Simulation summary

r2SCAN meta-GGA run on Ag2YGdSe4 in No. 35 finished: mean Bader basin volume (Ag) = 21.6 Å³, mean Bader basin volume (Gd) = 17.3 Å³, mean Bader basin volume (Y) = 15.2 Å³, mean Bader basin volume (Se) = 30.9 Å³
r2SCAN shifted to the HSE06 gap + spin-orbit coupling run on Al2GaBiS6 in No. 15 finished: refractive index at long wavelengths = 2.46, electronic permittivity = 6.04, refractive index at 589 nm = 2.70, birefringence at long wavelengths = 0.173, birefringence at 589 nm = 0.288, onset of direct absorption at 1 per μm = 2.38 eV
r2SCAN meta-GGA run on Cr3Ti2Si in No. 194 finished: reflectance (450 nm) = 57 %, reflectance (550 nm) = 63 %, reflectance (633 nm) = 62 %, reflectance (650 nm) = 62 %
r2SCAN meta-GGA run on RuCrVNb in No. 99 finished: reflectance (450 nm) = 58 %, reflectance (550 nm) = 60 %, reflectance (633 nm) = 62 %, reflectance (650 nm) = 61 %
r2SCAN meta-GGA run on Pt6RhNb2 in No. 12 finished: elastic constant (C11) = 358 GPa, elastic constant (C12) = 220 GPa, elastic constant (C13) = 199 GPa, elastic constant (C22) = 376 GPa, elastic constant (C23) = 208 GPa, elastic constant (C33) = 362 GPa
r2SCAN+rVV10 run on InAu2SbSe4 in No. 1 finished: band centre from the valence band top (filled shells, Sb 5s) = -8.56 eV, electrons per atom (filled shells, Sb 5p) = 2.5, electrons per atom (filled shells, Se 4p) = 4.5, band centre from the valence band top (filled shells, Se 4p) = -2.94 eV
r2SCAN meta-GGA run on Zn3Au2La in No. 191 finished: interband ε2 (0.5 eV) = 78, interband ε2 (0.75 eV) = 52, interband ε2 (1 eV) = 33, interband ε2 (1.25 eV) = 24, interband ε2 (1.5 eV) = 21, interband ε2 (2 eV) = 14
r2SCAN meta-GGA run on Ag2CaBa in No. 123 finished: quadrupole coupling size (Ca) = 2.66 MHz, highest NQR line (Ca) = 0.569 MHz, field gradient Vzz (Ag) = -1.68 ×10²¹ V/m², field gradient's asymmetry (Ag) = 0.00
r2SCAN meta-GGA run on CaZnGa2 in Cmcm finished: mean Bader charge (Ca) = 1.33 e, mean Bader charge (Zn) = -0.33 e, mean Bader charge (Ga) = -0.50 e
r2SCAN meta-GGA run on Y2HfNi9 in R-3m finished: states at Fermi level with spin-orbit coupling = 0.87 per eV per atom, cohesive energy with spin-orbit coupling = 4.93 eV/atom
r2SCAN meta-GGA run on Mo4Y2Si3C3 in No. 15 finished: band centre from the Fermi level (filled shells, C 2p) = -4.63 eV
r2SCAN meta-GGA run on AgGeBO4 in I-4 finished: mean electron effective mass = 0.41 m_e
r2SCAN+U run on IrMnLi2O6 in No. 5 finished: calculated band gap = 0.66 eV
r2SCAN+rVV10 run on HoDy2K3Se6 in No. 12 finished: electron density of states mass = 1.3 m_e, effective density of conduction states at 300 K = 3.9e+19 per cm³, distance to the next conduction band = 0.39 eV, hole mass = 0.68 m_e, hole density of states mass = 1.3 m_e, effective density of valence states at 300 K = 3.9e+19 per cm³
r2SCAN meta-GGA run on ZnAuBa in No. 194 finished: volume = 27.9 Å³/atom
r2SCAN+rVV10 run on C22H10F6 in No. 14 finished: hole mass (along b) = 1.6 m_e, hole mass (at 2° from c) = 2.7 m_e, hole mass (at 2° from the normal to the bc plane) = 35 m_e
r2SCAN meta-GGA run on tetragonal WCaSr2O6 finished: energy above hull = 17 meV/atom, cohesive energy = 6.11 eV/atom, density = 5.94 g/cm³, formation energy with spin-orbit coupling = -3.036 eV/atom
r2SCAN meta-GGA run on Zn4HfY in No. 47 finished: colour CIELAB (L*) = 75, colour CIELAB (a*) = 3, colour CIELAB (b*) = 12, colour CIELAB (C*) = 13
r2SCAN meta-GGA run on RhCo4Zr in No. 216 finished: site moments (Zr) = -0.35 μB, site moments (Co) = 1.88 μB, site moments (Rh) = 0.73 μB
r2SCAN+U run on Sr2MnFeO6 in Fm-3m finished: log moment slope with log volume = 0.74, hydrostatic bulk modulus = 148 GPa
r2SCAN meta-GGA run on Ti2VSe4 in C2/m finished: nearest neighbours (Ti–Se) = 2.53 Å, nearest neighbours (V–Se) = 2.58 Å
r2SCAN meta-GGA run on W2Rh3Ir3 in P-6m2 finished: calculated band gap = 0.00 eV
r2SCAN meta-GGA run on Ga2Pt2YLi in No. 164 finished: unscreened plasma energy of free electrons = 6.00 eV, least unscreened plasma energy over polarisations = 5.29 eV, lowest plasmon = 6.89 eV, plasmonic quality −ε1/ε2 at 633 nm = 0.40, sunlight absorbed by an opaque piece = 33 %, daylight through a 10 nm film = 35 %
r2SCAN meta-GGA run on Be2CuSrF8 in No. 12 finished: formation energy = -3.25 eV/atom
r2SCAN meta-GGA run on Mn2NdGe2 in No. 139 finished: electrons per atom (filled shells, Nd 5d) = 2.3, band centre from the Fermi level (filled shells, Nd 5d) = -2.61 eV, electrons per atom (filled shells, Mn 3d) = 5.6, band centre from the Fermi level (filled shells, Mn 3d) = -3.16 eV, electrons per atom (filled shells, Ge 4s) = 1.4, band centre from the Fermi level (filled shells, Ge 4s) = -9.17 eV
r2SCAN+U run on TiSrKF6 in No. 74 finished: formation energy = -3.72 eV/atom
r2SCAN meta-GGA run on SnInMg2Sr in No. 107 (remark: metallic, and in good metals electrons carry most of the heat) finished: electronic thermal conductivity by Wiedemann Franz at 300 K = 50 W/(m K), bulk over shear modulus = 1.40, longitudinal sound speed = 4.29 km/s, transverse sound speed = 2.60 km/s, mean sound speed = 2.87 km/s, Debye temperature = 282 K, minimum lattice thermal conductivity = 0.57 W/(m K)
r2SCAN meta-GGA run on SnTa in No. 198 finished: elastic constant (C11) = 237 GPa, elastic constant (C12) = 113 GPa, elastic constant (C44) = 39.4 GPa
r2SCAN+U run on Ce2RbBr6 in No. 15 finished: site moments (Ce) = 1.39 μB
r2SCAN shifted to the HSE06 gap run on HfPbS3 in No. 62 finished: refractive index at long wavelengths = 2.78, electronic permittivity = 7.73, refractive index at 589 nm = 3.05, birefringence at long wavelengths = 0.115, birefringence at 589 nm = 0.166, onset of direct absorption at 1 per μm = 2.62 eV
r2SCAN+rVV10 shifted to the HSE06 gap run on C17H13FN2OS in No. 2 finished: refractive index at 589 nm (at 55° from c) = 1.72, refractive index at 589 nm (at 36° from a) = 2.09, refractive index at 589 nm (at 47° from c) = 2.55
r2SCAN meta-GGA run on Ca2AuIn8 in P4/mmm finished: shear modulus = 19.8 GPa, Young's modulus = 52.2 GPa, Poisson ratio = 0.32, density = 7.17 g/cm³, hydrostatic bulk modulus = 48.0 GPa, universal anisotropy index = 0.17